Simulation summary

crystal; system; theory; remark; result
adsorbate-free Si(001)-2×1 with one Sb atom on the nearest crystallographically similar top site not bonded to the site; reaction Si2H6(g) → Si2H5* + H* (dissociative adsorption) at the two atoms of one dimer (bare Si and bare Si), cell cross-section 2.36 nm² parallel to the surface; transition-state theory on r2SCAN+rVV10; this method missed its lab check on barriers; "common logarithm of the barrier-crossing frequency per free site, in s⁻¹, from the gas at 1 Torr and 400 °C 3.9; common logarithm of the barrier-crossing frequency per free site, in s⁻¹, from the gas at 1 Torr and 600 °C 3.3; common logarithm of the barrier-crossing frequency per free site, in s⁻¹, from the gas at 1 Torr and 800 °C 3.0; common logarithm of the barrier-crossing frequency per free site, in s⁻¹, from the gas at 1 Torr and 1000 °C 2.8; log10 of the rate coefficient in s⁻¹ for crossing the barrier out of the adsorbed state at 400 °C 10.5; log10 of the rate coefficient in s⁻¹ for crossing the barrier out of the adsorbed state at 600 °C 10.7"
Si(111), with one H on each top Si atom; etch step (*Si)SiCl3 + H2O(g) → *SiH + SiCl3(OH)(g) (H2O breaking the last Si-Si back bond), 1.15 nm² cell; transition-state theory on RPBE//r2SCAN+rVV10; r2SCAN+rVV10 missed its lab check on barriers; "log10 of the elementary-step rate per free surface site in s⁻¹ from the gas at p = 1 Torr and T = 25 °C -27.6; log10 of the elementary-step rate per free surface site in s⁻¹ from the gas at p = 1 Torr and T = 250 °C -14.7; log10 of the elementary-step rate per free surface site in s⁻¹ from the gas at p = 1 Torr and T = 600 °C -7.8"
4H-SiC(000-1) with all other sites capped by H; reaction SiH4(g) → SiH3* + H* (dissociative adsorption) at two neighbouring top atoms (bare C and bare C), cell cross-section 0.98 nm² parallel to the surface; transition-state theory on HSE06-D3(BJ)//r2SCAN+rVV10; "r2SCAN+rVV10 missed its lab check on barriers; a spin crossing wasn't calculated; its electronic state is in doubt"; "common logarithm of the barrier-crossing frequency per free site, in s⁻¹, from the gas at 1 Torr and 1100 °C 3.8; common logarithm of the barrier-crossing frequency per free site, in s⁻¹, from the gas at 1 Torr and 1350 °C 3.9; common logarithm of the barrier-crossing frequency per free site, in s⁻¹, from the gas at 1 Torr and 1600 °C 3.9"
(0001)-oriented GaN with an otherwise H-terminated surface and one Sc in place of the nearest top atom of the same kind that is not bound to the reacting site; "reaction NH3(g) + CH3* → NH2* + CH4(g) (exchange with a surface group; the molecule's H atom bonds to the surface group's C atom, and the rest of the molecule stays on the surface) at a surface Ga atom, H coverage of 3/4 monolayer, adjacent Ga-H group, surface supercell of 1.05 nm²"; transition-state theory on HSE06-D3(BJ)//r2SCAN+rVV10; "not checked against measurements; the barrier may be largely the molecule's release from another site; the surface rearranged as it relaxed"; "common logarithm of the barrier-crossing frequency per free site, in s⁻¹, from the gas at 1 Torr and 700 °C -0.8; common logarithm of the barrier-crossing frequency per free site, in s⁻¹, from the gas at 1 Torr and 900 °C -0.3; common logarithm of the barrier-crossing frequency per free site, in s⁻¹, from the gas at 1 Torr and 1100 °C 0.1; log10 of the rate coefficient in s⁻¹ for crossing the barrier out of the adsorbed state at 700 °C 5.0; log10 of the rate coefficient in s⁻¹ for crossing the barrier out of the adsorbed state at 900 °C 6.4; log10 of the rate coefficient in s⁻¹ for crossing the barrier out of the adsorbed state at 1100 °C 7.4"
clean tetragonal SrTiO3(001) with TiO2 as the outermost layer; etch step CH3Cl(g) → CH3 (on 1 O) + Cl (on 1 Ti) (CH3Cl breaking its C-Cl bond), simulation cell with a 1.21 nm² cross-section parallel to the surface; transition-state theory on RPBE//r2SCAN+rVV10; not checked against measurements; "log10 of the gas-surface reaction rate per open site in s⁻¹ at 1 Torr and 25 °C, gas phase as the initial state -24.9; log10 of the gas-surface reaction rate per open site in s⁻¹ at 1 Torr and 250 °C, gas phase as the initial state -13.7; log10 of the gas-surface reaction rate per open site in s⁻¹ at 1 Torr and 600 °C, gas phase as the initial state -7.5"
H-covered GaP(001)-2×2; "reaction Zn(CH3)2(g) + H* → ZnCH3* + CH4(g) (exchange with a surface group; the molecule's C atom bonds to the surface group's H atom, and the rest of the molecule stays on the surface) at a surface P atom, one H on each dimer, 1.18 nm² cell"; transition-state theory on HSE06-D3(BJ)//r2SCAN+rVV10; not checked against measurements; "common logarithm of the barrier-crossing frequency per free site, in s⁻¹, from the gas at 1 Torr and 400 °C -1.1; common logarithm of the barrier-crossing frequency per free site, in s⁻¹, from the gas at 1 Torr and 550 °C -0.5; common logarithm of the barrier-crossing frequency per free site, in s⁻¹, from the gas at 1 Torr and 700 °C -0.1; log10 of the rate coefficient in s⁻¹ for crossing the barrier out of the adsorbed state at 400 °C 5.5; log10 of the rate coefficient in s⁻¹ for crossing the barrier out of the adsorbed state at 550 °C 6.8; log10 of the rate coefficient in s⁻¹ for crossing the barrier out of the adsorbed state at 700 °C 7.6"
otherwise hydrogen-covered InN(0001) surface; "reaction H2(g) + CH3* → H* + CH4(g) (exchange with a surface group; the molecule's H atom bonds to the surface group's C atom, and the rest of the molecule stays on the surface) at a surface In atom, H coverage of 3/4 monolayer, adjacent In-H group, surface supercell of 1.30 nm²"; transition-state theory on ωB97M-V//r2SCAN+rVV10; not checked against measurements; "common logarithm of the barrier-crossing frequency per free site, in s⁻¹, from the gas at 1 Torr and 400 °C -4.1; common logarithm of the barrier-crossing frequency per free site, in s⁻¹, from the gas at 1 Torr and 550 °C -2.8; common logarithm of the barrier-crossing frequency per free site, in s⁻¹, from the gas at 1 Torr and 700 °C -1.9"
α-cristobalite SiO2(101) with 4.9 single silanols per nm²; reaction O-H* + Si2H6 → O-SiH3* + SiH4 (first ligand exchange), 1.63 nm² cell; transition-state theory on rev-vdW-DF2//r2SCAN+rVV10; "r2SCAN+rVV10 missed its lab check on barriers; a lower path may exist"; "common logarithm of the barrier-crossing frequency per free site, in s⁻¹, from the gas at 1 Torr and 100 °C -17.1; common logarithm of the barrier-crossing frequency per free site, in s⁻¹, from the gas at 1 Torr and 200 °C -13.2; common logarithm of the barrier-crossing frequency per free site, in s⁻¹, from the gas at 1 Torr and 300 °C -10.6; common logarithm of the barrier-crossing frequency per free site, in s⁻¹, from the gas at 1 Torr and 400 °C -8.8; log10 of the rate coefficient in s⁻¹ for crossing the barrier out of the adsorbed state at 100 °C -10.4; log10 of the rate coefficient in s⁻¹ for crossing the barrier out of the adsorbed state at 200 °C -5.8"